Simulation summary

According to r2SCAN+D4, the (10-11) surface plane of La2Sr (space group P-3m1) (thickness t = 18.6 Å) has a surface energy γ of 0.63 J m-2. At the BEEF-vdW level, the (110) surface plane of CuRh5 (space group C2/m) (thickness t = 10.2 Å) (remark: doubtful: it includes the strain energy of another functional's geometry) shows a surface energy γ of 2.30 J m-2. According to HISS+SOC, the (110) surface of RuRhZnSn (space group F-43m) (4.4 Å film) (remark: doubtful: it includes the strain energy of another functional's geometry) has a surface energy γ of 1.94 J m-2. At the hybrid DFT (HSE06) level, the (100) surface plane of Al2ZnPtY (space group I4mm) (thickness t = 12.2 Å) (remark: doubtful: it includes the strain energy of another functional's geometry) shows a surface energy γ of 1.48 J m-2. At the HSEsol level, the (100) surface plane of Ni2FeNb (space group I4/mmm) (thickness t = 3.6 Å) (remark: doubtful: it includes the strain energy of another functional's geometry) shows a surface energy γ of 2.55 J m-2. At the BEEF-vdW level, the (100) surface plane of GaInZn2Sr (space group I4mm) (thickness t = 4.4 Å) (remark: doubtful: it includes the strain energy of another functional's geometry) shows a surface energy γ of 0.72 J m-2. According to HISS, the (11-20) surface plane of TiZr2N (space group P6_3/mmc) (thickness t = 7.9 Å) (remark: doubtful: it includes the strain energy of another functional's geometry) has a surface energy γ of 2.20 J m-2. According to DFT (r2SCAN), the (110) surface plane of TiB (space group Pnma) (thickness t = 4.1 Å) has a surface energy γ of 3.24 J m-2. According to BLYP, the (110) surface plane of ordered MgS0.5Te0.5 (space group I-42d) (thickness t = 10.7 Å) has a surface energy γ of 0.33 J m-2. According to DFT (r2SCAN), the (110) surface plane of Pd2Pt3 (space group I4/mmm) (thickness t = 7.8 Å) has a surface energy γ of 1.92 J m-2. According to hybrid DFT (HSE06), the (11-20) surface of TiAgIn (space group P63/mmc) (4.6 Å film) (remark: doubtful: it includes the strain energy of another functional's geometry) has a surface energy γ of 1.00 J m-2. According to DFT (PBEsol), the (001) surface plane of Bi2SnBa2 (space group Immm) (thickness t = 5.1 Å) has a surface energy γ of 0.70 J m-2. At the SevenNet-l3i5 (machine-learned potential) level, the (110) surface plane of CoIr2 (space group I4/mmm) (thickness t = 9.4 Å) shows a surface energy γ of 3.15 J m-2. According to PET-OMat-S (machine-learned potential), the (110) surface plane of Al3Ni2Ru3Ti2 (space group P4mm) (thickness t = 8.5 Å) has a surface energy γ of 2.04 J m-2. According to DFT (LDA), the (10-10) surface plane of SnCo (space group P6_3/mmc) (thickness t = 6.7 Å) (remark: doubtful: it includes the strain energy of another functional's geometry) has a surface energy γ of 1.65 J m-2. At the PET-OMAD-S (machine-learned potential) level, the (110) surface plane of AuBa3 (space group Cmcm) (thickness t = 4.2 Å) shows a surface energy γ of 0.27 J m-2. At the r2SCAN+SOC level, the (11-20) surface plane of ZnPtBa (space group P-6m2) (thickness t = 8.8 Å) shows a surface energy γ of 0.74 J m-2. At the DFT (r2SCAN) level, the (11-20) surface plane of Cu2PtRh (space group R3m) (thickness t = 8.0 Å) shows a surface energy γ of 2.09 J m-2. According to HSE12s, the (010) surface of Au3Ag4 (space group Immm) (4.1 Å film) (remark: doubtful: it includes the strain energy of another functional's geometry) has a surface energy γ of 0.91 J m-2. At the PET-OMAD-S (machine-learned potential) level, the (11-20) surface plane of KNCO (space group R3m) (thickness t = 6.2 Å) shows a surface energy γ of 0.18 J m-2. At the hybrid DFT (HSE06) level, the (10-10) surface of RbTlI2 (space group R-3m) (4.3 Å film) shows a surface energy γ of 0.15 J m-2. According to SevenNet-l3i5 (machine-learned potential), the (010) surface plane of SnSrS2 (space group Pmn2_1) (thickness t = 11.8 Å) has a surface energy γ of 0.31 J m-2. According to EAM (force field), the (010) surface plane of MoPt2-type Pt2W (thickness t = 9.9 Å) has a surface energy γ of 2.16 J m-2. At the PET-OMat-S (machine-learned potential) level, the (010) surface plane of Cu4Ca3Si2 (space group C2/m) (thickness t = 6.0 Å) shows a surface energy γ of 0.99 J m-2. At the DFT (PBEsol) level, the (11-20) surface of RuIrNi2Al4 (space group R-3m) (8.3 Å film) shows a surface energy γ of 1.88 J m-2. At the DFT (LDA) level, the (010) surface plane of Cu2TlCsCl4 (space group I222) (thickness t = 7.9 Å) (remark: doubtful: it includes the strain energy of another functional's geometry) shows a surface energy γ of 0.18 J m-2. At the DFT (PBEsol) level, the (100) surface plane of Al2GaMg2 (space group P2/m) (thickness t = 13.0 Å) shows a surface energy γ of 0.88 J m-2. At the PET-OMat-S (machine-learned potential) level, the (10-11) surface of Cu7Al6 (space group R-3m) (4.1 Å film) shows a surface energy γ of 1.28 J m-2. At the DFT (PBEsol) level, the (110) surface plane of Sc4PS4 (space group I4/m) (thickness t = 17.3 Å) shows a surface energy γ of 1.14 J m-2. At the SevenNet-l3i5 (machine-learned potential) level, the (100) surface plane of Ga3Co7 (space group C2/m) (thickness t = 11.3 Å) (remark: doubtful: the cells may differ in a second way, such as a distortion that only some of them made, so their differences needn't come from the stated change) shows a surface energy γ of 1.82 J m-2. According to DFT (PBEsol), the (11-20) surface plane of ZnRhSr2 (space group R3m) (thickness t = 8.6 Å) has a surface energy γ of 0.72 J m-2. According to hybrid DFT (HSE06), the (001) surface plane of Tl2BeGeTe4 (space group I-42m) (thickness t = 9.8 Å) has a surface energy γ of 0.46 J m-2.